We ran r2SCAN with independent particles and HSE06's gap on monoclinic LiAgF$_{4}$ (space group C2/m) (gap: HSE06, wavelength: 589, thickness: 500) and found that its ion-clamped dielectric constant within the independent-particle approximation (IPA) is 3.10.
We ran PBE with independent particles and HSE06's gap on rhombohedral DyLuS$_{3}$ (space group R3) (gap: HSE06, wavelength: 589, thickness: 500) and found that its ion-clamped dielectric constant within the independent-particle approximation (IPA) is 5.80.